First-principles data

| compound | functional | remark | Cahill-Pohl minimum thermal conductivity at room temperature [W m-1 K-1] | Cahill–Pohl κ<sub>min</sub>(T → ∞) [W m-1 K-1] | longitudinal acoustic (LA) sound velocity v<sub>LA</sub> [km s⁻¹] | transverse sound velocity [km s⁻¹] |
|---|---|---|---|---|---|---|
| Hf<sub>0.72</sub>Ti<sub>0.28</sub>O<sub>x</sub> glass | r2SCAN+rVV10 | a learned potential made the glass | 0.97 | 1.1 | 5.04 | 2.61 |
| silicon yttrium aluminum oxynitride glass (Si<sub>0.65</sub>Y<sub>0.27</sub>Al<sub>0.08</sub>O<sub>1.327</sub>N<sub>0.332</sub>) | r2SCAN+rVV10 | a learned potential made the glass | 1.1 | 1.4 | 6.46 | 3.48 |
| Si<sub>0.69</sub>La<sub>0.25</sub>Zr<sub>0.06</sub>O<sub>1.88</sub> glass | r2SCAN+rVV10 | a learned potential made the glass | 0.88 | 0.97 | 4.87 | 2.72 |
| silicon-boron-carbon glass (70 at.% Si, 13 at.% B and 17 at.% C, 2.531 g/cc) | r2SCAN+rVV10 | a learned potential made the glass | 1.3 | 1.7 | 8.61 | 5.02 |
| Se<sub>0.87</sub>P<sub>0.13</sub> glass | r2SCAN+rVV10 | a learned potential made the glass; its conductivities tend to be high | 0.24 | 0.25 | 2.08 | 1.10 |
| amorphous Sb26Se52S22 | r2SCAN+rVV10 | a learned potential made the glass; its conductivities tend to be high | 0.27 | 0.27 | 2.24 | 1.21 |
| Ta<sub>0.69</sub>Si<sub>0.21</sub>Pb<sub>0.1</sub>O<sub>2.24</sub> glass | r2SCAN+rVV10 | a learned potential made the glass | 0.70 | 0.75 | 3.72 | 2.16 |
| gallium indium oxide glass (Ga<sub>0.68</sub>In<sub>0.32</sub>O<sub>1.5</sub>) | r2SCAN+rVV10 | a learned potential made the glass | 0.98 | 1.1 | 5.20 | 2.72 |
| amorphous Sb22Ge14Se64 | r2SCAN+rVV10 | a learned potential made the glass; its conductivities tend to be high | 0.25 | 0.25 | 2.15 | 1.15 |
| Te<sub>0.5</sub>S<sub>0.45</sub>Si<sub>0.05</sub> glass | r2SCAN+rVV10 | a learned potential made the glass; its conductivities tend to be high | 0.26 | 0.27 | 2.30 | 1.20 |
| Al<sub>0.68</sub>Hf<sub>0.2</sub>Nb<sub>0.12</sub>O<sub>1.72</sub> glass | r2SCAN+rVV10 | a learned potential made the glass | 1.2 | 1.5 | 6.34 | 3.39 |
| In<sub>0.91</sub>Mg<sub>0.09</sub>O<sub>x</sub> glass | r2SCAN+rVV10 | a learned potential made the glass | 0.93 | 1.0 | 5.19 | 2.59 |